Calculated properties

| Compound | Symmetry | Case | Functional | Remark | Result |
|---|---|---|---|---|---|
| rock-salt europium sulfide | Fm-3m, #225 | uniaxial strain ∥ [111]: -1.6% | GGA-PBE | doubtful | density of states within about 0.2 eV of the Fermi level 0.729 states/eV per atom; spin polarisation near the Fermi level 82.75 % |
| orthorhombic IrPt2 | Immm, #71 | - | LDA (VWN) | - | density of states within about 0.2 eV of the Fermi level 1.731 states/eV per atom; mean Fermi velocity 3.574 10⁵ m/s |
| orthorhombic PdNiGe2 | Pmn21, #31 | uniaxial strain ∥ [001]: -1% | r2SCAN meta-GGA | - | density of states within about 0.2 eV of the Fermi level 0.294 states/eV per atom; energy relative to the unstrained cell 0.587 meV/atom; uniaxial stress, positive in tension -1.165 GPa |
| rock-salt ZrN | Fm-3m | - | PW91 | - | density of states within about 0.2 eV of the Fermi level 0.335 states/eV per atom; mean Fermi velocity 10.24 10⁵ m/s |
| hexagonal TaReS2Te2 | P-6m2, #187 | - | r²SCAN+D3(BJ)-ATM+SOC | - | density of states within about 0.2 eV of the Fermi level 0.901 states/eV per atom |
| MoP | I41md | on the lattice of TaP | GGA-PBE | - | density of states within about 0.2 eV of the Fermi level 0.662 states/eV per atom; mean Fermi velocity 3.725 10⁵ m/s |
| monoclinic ordered TiSi0.5Ge0.5 | C2/m, #12 | +5.4% [001]/[010] shear strain | DFT-LDA | - | density of states within about 0.2 eV of the Fermi level 0.592 states/eV per atom; energy relative to the unstrained cell 6.313 meV/atom; shear stress 2.867 GPa |
| orthorhombic Ti2TaMoSi4 | Pmm2, #25 | - | GGA-PBEsol | - | density of states within about 0.2 eV of the Fermi level 0.438 states/eV per atom |